Formula & Case & Functional & Remark & Mo 3d5/2 core-level binding energy (CLBE, Fermi-level reference, aligned to one measured peak) [eV] & Mo 3d5/2 relative binding energy (substrate line set to zero) [eV] & Initial-state contribution to the Mo 3d5/2 core-level shift relative to the substrate peak [eV] & Core-hole screening contribution to the Mo 3d5/2 BE shift relative to the substrate signal [eV] \\
\hline
uncovered (110) face of molybdenum & surface Mo atom (bonded to 10 Mo, and to Ru of the adsorbate; 0.1 Å above the adsorbate-free surface's top heavy atom; one of 4 alike) beside the adsorbed product of the step RuCp2 → Ru(C5H5)* + C5H5*, at a coverage of 0.89/nm² & r2SCAN ΔSCF on r2SCAN+rVV10 geometries & its lab check passed, but had no case like this; the product may have lower forms & 227.80 & -0.09 & -0.10 & 0.01 \\